Calculated properties

PBEsol gives rutile TiO2 with 1 Y for Ti and 1 P for Ti in 8 formula units (lowest arrangement found, stress-free, space group P1, the ideal rutile cell's axes a ≤ b) (remark: the same calculation in r2SCAN+rVV10 missed its lab check; the cell is polar, so this may be a frozen ferroelectric's response; undoped rutile TiO2 comes out much too soft) a soft-mode frequency along a of 84 cm-1, a soft-mode frequency along b of 84 cm-1, a soft-mode frequency along c of 185 cm-1, a soft-mode share of the ionic permittivity along a of 0.11, a soft-mode share of the ionic permittivity along b of 0.16 and a soft-mode share of the ionic permittivity along c of 0.22.
r2SCAN+rVV10 gives perovskite-structured SrTiO3 ((001) film clamped to the lattice of SrMoO3, space group Ima2, pseudocubic axes a ≤ b) (remark: this method missed its lab check; the cell is polar, so this may be a frozen ferroelectric's response; r2SCAN+rVV10 missed a lab check of how strain shifts anatase's soft mode; omits the quantum motion that keeps real SrTiO3 non-polar) a soft-mode frequency along a of 45 cm-1, a soft-mode frequency along b of 45 cm-1, a soft-mode frequency along c of 139 cm-1, a soft-mode share of the ionic permittivity along a of 0.25, a soft-mode share of the ionic permittivity along b of 0.25 and a soft-mode share of the ionic permittivity along c of 0.64.
r2SCAN+rVV10 gives perovskite SrTiO3 with 2 La for Sr and 1 Sr vacancy in 4 formula units (lowest arrangement found, stress-free, space group Amm2, pseudocubic axes a ≤ b ≤ c) (remark: this method missed its lab check; the cell is polar, so this may be a frozen ferroelectric's response; omits the quantum motion that keeps real SrTiO3 non-polar) a soft-mode frequency along a of 31 cm-1, a soft-mode frequency along b of 75 cm-1, a soft-mode frequency along c of 54 cm-1, a soft-mode share of the ionic permittivity along a of 0.57, a soft-mode share of the ionic permittivity along b of 0.15 and a soft-mode share of the ionic permittivity along c of 0.19.
LDA predicts that W-doped rutile TiO2 (2 W on Ti sites and 1 Ti vacancy per 8 formula units) (zero-stress geometry in C2/m, lowest-energy atomic arrangement found, directions of the perfect rutile cell, taking a ≤ b) (remark: the same calculation in r2SCAN+rVV10 missed its lab check; undoped rutile TiO2 comes out much too soft) has a soft-mode frequency along a of 100 cm-1, a soft-mode frequency along b of 100 cm-1, a soft-mode frequency along c of 278 cm-1, a soft-mode share of the ionic permittivity along a of 0.34, a soft-mode share of the ionic permittivity along b of 0.34 and a soft-mode share of the ionic permittivity along c of 0.18.
LDA predicts that perovskite-structured SrTiO3 (film orientation: (001), biaxial strain: -0.5%, SG: I4/mcm, axes: pseudocubic, a ≤ b) (remark: the same calculation in r2SCAN+rVV10 missed its lab check; functionals disagree on whether it's polar; r2SCAN+rVV10 missed a lab check of how strain shifts anatase's soft mode; omits the quantum motion that keeps real SrTiO3 non-polar) has a soft-mode frequency along a of 78 cm-1, a soft-mode frequency along b of 78 cm-1, a soft-mode frequency along c of 54 cm-1, a soft-mode share of the ionic permittivity along a of 0.98, a soft-mode share of the ionic permittivity along b of 0.98 and a soft-mode share of the ionic permittivity along c of 1.
LDA gives the RP-type layered perovskite Sr3Zr2O7 ((001) film at 0% biaxial strain, space group Cmc21, the ideal Ruddlesden-Popper cell's axes a ≤ b) (remark: the same calculation in r2SCAN+rVV10 missed its lab check; r2SCAN+rVV10 missed a lab check of how strain shifts anatase's soft mode) a soft-mode frequency along a of 143 cm-1, a soft-mode frequency along b of 143 cm-1, a soft-mode frequency along c of 159 cm-1, a soft-mode share of the ionic permittivity along a of 0.17, a soft-mode share of the ionic permittivity along b of 0.17 and a soft-mode share of the ionic permittivity along c of 0.16.
r2SCAN+rVV10 gives nitrogen- and fluorine-doped TiO2 anatase (1 N and 1 F in place of oxygen in 8 formula units) (lowest arrangement found, stress-free, space group Cmm2, the ideal anatase cell's axes a ≤ b) (remark: this method missed its lab check) a soft-mode frequency along a of 262 cm-1, a soft-mode frequency along b of 145 cm-1, a soft-mode frequency along c of 291 cm-1, a soft-mode share of the ionic permittivity along a of 0.59, a soft-mode share of the ionic permittivity along b of 0.16 and a soft-mode share of the ionic permittivity along c of 0.11.
PBEsol gives an anatase TiO2 supercell of 8 formula units with 1 Bi substituting for Ti and 1 F for O (lowest-energy config. found, stress σ = 0, s.g. P1, ideal anatase axes a ≤ b) (remark: the same calculation in r2SCAN+rVV10 missed its lab check; functionals give different space groups; the cell is polar, so this may be a frozen ferroelectric's response) a soft-mode frequency along a of 250 cm-1, a soft-mode frequency along b of 58 cm-1, a soft-mode frequency along c of 316 cm-1, a soft-mode share of the ionic permittivity along a of 0.17, a soft-mode share of the ionic permittivity along b of 0.28 and a soft-mode share of the ionic permittivity along c of 0.17.
r2SCAN+rVV10 gives rutile TiO2 with 1 Ga for Ti and 1 P for Ti in 8 formula units (lowest arrangement found, stress-free, space group Cm, the ideal rutile cell's axes a ≤ b) (remark: this method missed its lab check; functionals give different space groups; the cell is polar, so this may be a frozen ferroelectric's response; undoped rutile TiO2 comes out much too soft) a soft-mode frequency along a of 25 cm-1, a soft-mode frequency along b of 25 cm-1, a soft-mode frequency along c of 144 cm-1, a soft-mode share of the ionic permittivity along a of 0.39, a soft-mode share of the ionic permittivity along b of 0.39 and a soft-mode share of the ionic permittivity along c of 0.31.
LDA predicts that rutile TiO2 with 1 Dy_Ti and 1 H_i per 8-f.u. cell (lowest in energy of the arrangements tried, relaxed to σ_ij = 0, P1 space group, indexed on the ideal rutile cell with a ≤ b) (remark: the same calculation in r2SCAN+rVV10 missed its lab check; undoped rutile TiO2 comes out much too soft) has a soft-mode frequency along a of 196 cm-1, a soft-mode frequency along b of 183 cm-1, a soft-mode frequency along c of 108 cm-1, a soft-mode share of the ionic permittivity along a of 0.41, a soft-mode share of the ionic permittivity along b of 0.21 and a soft-mode share of the ionic permittivity along c of 0.30.
LDA predicts that the rutile phase of TiO2 ((111) epi film, biaxial strain -1%, SG C2/m, ideal rutile axes a ≤ b) (remark: the same calculation in r2SCAN+rVV10 missed its lab check; r2SCAN+rVV10 missed a lab check of how strain shifts anatase's soft mode; undoped rutile TiO2 comes out much too soft) has a soft-mode frequency along a of 93 cm-1, a soft-mode frequency along b of 93 cm-1, a soft-mode frequency along c of 93 cm-1, a soft-mode share of the ionic permittivity along a of 0.12, a soft-mode share of the ionic permittivity along b of 0.12 and a soft-mode share of the ionic permittivity along c of 0.19.
PBEsol gives a rutile (110) TiO2/GeO2 SL (2 and 2 cation planes in turn, stress-free, space group Pmma, the ideal rutile cell's axes a ≤ b) (remark: the same calculation in r2SCAN+rVV10 missed its lab check; the soft mode is very sensitive to the pseudopotentials; undoped rutile TiO2 comes out much too soft) a soft-mode frequency along a of 183 cm-1, a soft-mode frequency along b of 183 cm-1, a soft-mode frequency along c of 40 cm-1, a soft-mode share of the ionic permittivity along a of 0.27, a soft-mode share of the ionic permittivity along b of 0.27 and a soft-mode share of the ionic permittivity along c of 0.89.
LDA predicts that an anatase TiO2 supercell of 8 formula units with 1 Y substituting for Ti and 1 Cl for O (lowest-energy config. found, stress σ = 0, s.g. P1, ideal anatase axes a ≤ b) (remark: the same calculation in r2SCAN+rVV10 missed its lab check; functionals give different space groups; the cell is polar, so this may be a frozen ferroelectric's response) has a soft-mode frequency along a of 51 cm-1, a soft-mode frequency along b of 55 cm-1, a soft-mode frequency along c of 353 cm-1, a soft-mode share of the ionic permittivity along a of 0.22, a soft-mode share of the ionic permittivity along b of 0.26 and a soft-mode share of the ionic permittivity along c of 0.24.
r2SCAN+rVV10 predicts that rutile TiO2 with 1 Ba for Ti and 2 interstitial H in 8 formula units (lowest arrangement found, stress-free, space group Cm, the ideal rutile cell's axes a ≤ b) (remark: this method missed its lab check; the rutile cell is partly reconstructed; undoped rutile TiO2 comes out much too soft) has a soft-mode frequency along a of 243 cm-1, a soft-mode frequency along b of 243 cm-1, a soft-mode frequency along c of 161 cm-1, a soft-mode share of the ionic permittivity along a of 0.34, a soft-mode share of the ionic permittivity along b of 0.47 and a soft-mode share of the ionic permittivity along c of 0.11.
r2SCAN+rVV10 gives rutile TiO2 with 1 Ge for Ti in 8 formula units ((110) film clamped to the lattice of SnO2, space group P1, the ideal rutile cell's axes a ≤ b) (remark: this method missed its lab check; for one orientation of the dopants; the cell is polar, so this may be a frozen ferroelectric's response; r2SCAN+rVV10 missed a lab check of how strain shifts anatase's soft mode; undoped rutile TiO2 comes out much too soft) a soft-mode frequency along a of 73 cm-1, a soft-mode frequency along b of 107 cm-1, a soft-mode frequency along c of 73 cm-1, a soft-mode share of the ionic permittivity along a of 0.12, a soft-mode share of the ionic permittivity along b of 0.11 and a soft-mode share of the ionic permittivity along c of 0.12.
r2SCAN+rVV10 gives gallium- and tantalum-doped TiO2 anatase (2 Ga and 2 Ta in place of titanium in 8 formula units) (most stable configuration found, cell and ions fully relaxed, C2/m symmetry, ideal anatase axes (a ≤ b)) (remark: this method missed its lab check) a soft-mode frequency along a of 140 cm-1, a soft-mode frequency along b of 193 cm-1, a soft-mode frequency along c of 333 cm-1, a soft-mode share of the ionic permittivity along a of 0.15, a soft-mode share of the ionic permittivity along b of 0.12 and a soft-mode share of the ionic permittivity along c of 0.26.
LDA predicts that perovskite SrHfO3 with 2 Nb for Hf and 1 Sr vacancy in 8 formula units (lowest arrangement found, stress-free, space group P1, pseudocubic axes a ≤ b ≤ c) (remark: the same calculation in r2SCAN+rVV10 missed its lab check; the cell is polar, so this may be a frozen ferroelectric's response) has a soft-mode frequency along a of 170 cm-1, a soft-mode frequency along b of 178 cm-1, a soft-mode frequency along c of 175 cm-1, a soft-mode share of the ionic permittivity along a of 0.14, a soft-mode share of the ionic permittivity along b of 0.13 and a soft-mode share of the ionic permittivity along c of 0.11.
r2SCAN+rVV10 gives the RP-type layered perovskite Sr3Ti2O7 ((001) film coherently strained by 0% in plane, I4/mmm, undistorted RP cell frame with a ≤ b) (remark: this method missed its lab check; r2SCAN+rVV10 missed a lab check of how strain shifts anatase's soft mode) a soft-mode frequency along a of 102 cm-1, a soft-mode frequency along b of 102 cm-1, a soft-mode frequency along c of 199 cm-1, a soft-mode share of the ionic permittivity along a of 0.14, a soft-mode share of the ionic permittivity along b of 0.14 and a soft-mode share of the ionic permittivity along c of 0.31.
LDA gives rutile TiO2 with 1 Al for Ti and 1 Ta for Ti in 8 formula units (lowest arrangement found, (101) film clamped to the lattice of RuO2, space group P1, the ideal rutile cell's axes) (remark: the same calculation in r2SCAN+rVV10 missed its lab check; for one orientation of the dopants; r2SCAN+rVV10 missed a lab check of how strain shifts anatase's soft mode; undoped rutile TiO2 comes out much too soft) a soft-mode frequency along a of 109 cm-1, a soft-mode frequency along b of 121 cm-1, a soft-mode frequency along c of 227 cm-1, a soft-mode share of the ionic permittivity along a of 0.18, a soft-mode share of the ionic permittivity along b of 0.36 and a soft-mode share of the ionic permittivity along c of 0.38.
r2SCAN+rVV10 predicts that Sn-doped rutile TiO2 (1 Sn replacing Ti in 8 formula units) ((001) epi film, biaxial strain 0%, SG C2/m, ideal rutile axes a ≤ b) (remark: this method missed its lab check; r2SCAN+rVV10 missed a lab check of how strain shifts anatase's soft mode; undoped rutile TiO2 comes out much too soft) has a soft-mode frequency along a of 44 cm-1, a soft-mode frequency along b of 44 cm-1, a soft-mode frequency along c of 86 cm-1, a soft-mode share of the ionic permittivity along a of 0.50, a soft-mode share of the ionic permittivity along b of 0.50 and a soft-mode share of the ionic permittivity along c of 0.57.
r2SCAN+rVV10 predicts that anatase TiO2 co-doped with 1 Sr substituting for Ti and 2 interstitial H per 8 formula units (lowest-energy config. found, stress σ = 0, s.g. P2, ideal anatase axes a ≤ b) (remark: this method missed its lab check) has a soft-mode frequency along a of 262 cm-1, a soft-mode frequency along b of 262 cm-1, a soft-mode frequency along c of 258 cm-1, a soft-mode share of the ionic permittivity along a of 0.17, a soft-mode share of the ionic permittivity along b of 0.17 and a soft-mode share of the ionic permittivity along c of 0.16.
r2SCAN+rVV10 gives perovskite-structured BaSnO3 (film orientation: (001), biaxial strain: +1%, SG: P4/mmm, axes: pseudocubic, a ≤ b) (remark: this method missed its lab check; r2SCAN+rVV10 missed a lab check of how strain shifts anatase's soft mode) a soft-mode frequency along a of 130 cm-1, a soft-mode frequency along b of 130 cm-1, a soft-mode frequency along c of 131 cm-1, a soft-mode share of the ionic permittivity along a of 0.36, a soft-mode share of the ionic permittivity along b of 0.36 and a soft-mode share of the ionic permittivity along c of 0.37.
LDA gives Zr-substituted perovskite SrTiO3 (1 Zr on Ti sites per 4 formula units) ((110) film coherently strained to SrRuO3, space group P1, pseudocubic axes with a ≤ b) (remark: the same calculation in r2SCAN+rVV10 missed its lab check; for one orientation of the dopants; the cell is polar, so this may be a frozen ferroelectric's response; r2SCAN+rVV10 missed a lab check of how strain shifts anatase's soft mode; omits the quantum motion that keeps real SrTiO3 non-polar) a soft-mode frequency along a of 92 cm-1, a soft-mode frequency along b of 39 cm-1, a soft-mode frequency along c of 89 cm-1, a soft-mode share of the ionic permittivity along a of 0.41, a soft-mode share of the ionic permittivity along b of 0.33 and a soft-mode share of the ionic permittivity along c of 0.24.
PBEsol predicts that rutile-phase TiO2 containing 2 Al in place of Ti and 1 vacant O site per 16 formula units (most stable configuration found, (101)-oriented film, +2% in-plane biaxial strain, P1 symmetry, axes of the ideal rutile cell) (remark: the same calculation in r2SCAN+rVV10 missed its lab check; the rutile cell can't hold a distortion that may lower it; for one orientation of the dopants; the cell is polar, so this may be a frozen ferroelectric's response; r2SCAN+rVV10 missed a lab check of how strain shifts anatase's soft mode; undoped rutile TiO2 comes out much too soft) has a soft-mode frequency along a of 80 cm-1, a soft-mode frequency along b of 80 cm-1, a soft-mode frequency along c of 80 cm-1, a soft-mode share of the ionic permittivity along a of 0.23, a soft-mode share of the ionic permittivity along b of 0.35 and a soft-mode share of the ionic permittivity along c of 0.32.
r2SCAN+rVV10 gives an anatase TiO2 supercell of 16 formula units with 1 Sc substituting for Ti and 1 F for O (minimum-energy arrangement among those tried, cell and ions relaxed to zero stress, Pmm2, a ≤ b along the undistorted anatase axes) (remark: this method missed its lab check) a soft-mode frequency along a of 248 cm-1, a soft-mode frequency along b of 97 cm-1, a soft-mode frequency along c of 323 cm-1, a soft-mode share of the ionic permittivity along a of 0.61, a soft-mode share of the ionic permittivity along b of 0.10 and a soft-mode share of the ionic permittivity along c of 0.39.
PBEsol predicts that a (110) superlattice of rutile TiO2 and ZrO2 (2 and 2 cation planes in turn, stress-free, space group P-1, the ideal rutile cell's axes a ≤ b) (remark: the same calculation in r2SCAN+rVV10 missed its lab check; undoped rutile TiO2 comes out much too soft) has a soft-mode frequency along a of 171 cm-1, a soft-mode frequency along b of 157 cm-1, a soft-mode frequency along c of 75 cm-1, a soft-mode share of the ionic permittivity along a of 0.51, a soft-mode share of the ionic permittivity along b of 0.12 and a soft-mode share of the ionic permittivity along c of 0.32.
r2SCAN+rVV10 gives a rutile TiO2 supercell (8 formula units) with 1 Al substituting for Ti and 1 F for O (most stable structure found, P1 symmetry, (110) film epitaxially constrained to MoO2, axes referred to ideal rutile with a ≤ b) (remark: this method missed its lab check; the cell is polar, so this may be a frozen ferroelectric's response; r2SCAN+rVV10 missed a lab check of how strain shifts anatase's soft mode; undoped rutile TiO2 comes out much too soft) a soft-mode frequency along a of 93 cm-1, a soft-mode frequency along b of 114 cm-1, a soft-mode frequency along c of 139 cm-1, a soft-mode share of the ionic permittivity along a of 0.11, a soft-mode share of the ionic permittivity along b of 0.14 and a soft-mode share of the ionic permittivity along c of 0.11.
PBEsol gives an anatase TiO2 supercell of 16 formula units with 1 Ca substituting for Ti and 2 F for O (most stable configuration found, cell and ions fully relaxed, P-4m2 symmetry, ideal anatase axes (a ≤ b)) (remark: the same calculation in r2SCAN+rVV10 missed its lab check) a soft-mode frequency along a of 160 cm-1, a soft-mode frequency along b of 160 cm-1, a soft-mode frequency along c of 257 cm-1, a soft-mode share of the ionic permittivity along a of 0.10, a soft-mode share of the ionic permittivity along b of 0.10 and a soft-mode share of the ionic permittivity along c of 0.11.
LDA predicts that perovskite SrZrO3 with 6 Ba for Sr in 8 formula units (one quasi-random cell, stress-free, space group P21/m, pseudocubic axes a ≤ b ≤ c) (remark: the same calculation in r2SCAN+rVV10 missed its lab check) has a soft-mode frequency along a of 76 cm-1, a soft-mode frequency along b of 118 cm-1, a soft-mode frequency along c of 118 cm-1, a soft-mode share of the ionic permittivity along a of 0.14, a soft-mode share of the ionic permittivity along b of 0.31 and a soft-mode share of the ionic permittivity along c of 0.11.
r2SCAN+rVV10 predicts that Ruddlesden-Popper Sr4Ti3O10 ((001) film at +3% biaxial strain, space group Aea2, the ideal Ruddlesden-Popper cell's axes a ≤ b) (remark: this method missed its lab check; the Ruddlesden-Popper cell can't hold tilts that may lower it; the cell is polar, so this may be a frozen ferroelectric's response; r2SCAN+rVV10 missed a lab check of how strain shifts anatase's soft mode) has a soft-mode frequency along a of 131 cm-1, a soft-mode frequency along b of 131 cm-1, a soft-mode frequency along c of 179 cm-1, a soft-mode share of the ionic permittivity along a of 0.33, a soft-mode share of the ionic permittivity along b of 0.33 and a soft-mode share of the ionic permittivity along c of 0.24.
PBEsol predicts that perovskite-structured CaTiO3 (film orientation: (001), biaxial strain: -2%, SG: Pm, axes: pseudocubic, a ≤ b) (remark: the same calculation in r2SCAN+rVV10 missed its lab check; the cell is polar, so this may be a frozen ferroelectric's response; r2SCAN+rVV10 missed a lab check of how strain shifts anatase's soft mode) has a soft-mode frequency along a of 155 cm-1, a soft-mode frequency along b of 142 cm-1, a soft-mode frequency along c of 132 cm-1, a soft-mode share of the ionic permittivity along a of 0.12, a soft-mode share of the ionic permittivity along b of 0.26 and a soft-mode share of the ionic permittivity along c of 0.34.
LDA gives TiO2 (anatase, 12 f.u.) with 2 of the Ti sites occupied by Er and 1 of the O sites vacant (lowest-energy config. found, stress σ = 0, s.g. P1, ideal anatase axes a ≤ b) (remark: the same calculation in r2SCAN+rVV10 missed its lab check) a soft-mode frequency along a of 249 cm-1, a soft-mode frequency along b of 86 cm-1, a soft-mode frequency along c of 370 cm-1, a soft-mode share of the ionic permittivity along a of 0.08, a soft-mode share of the ionic permittivity along b of 0.21 and a soft-mode share of the ionic permittivity along c of 0.12.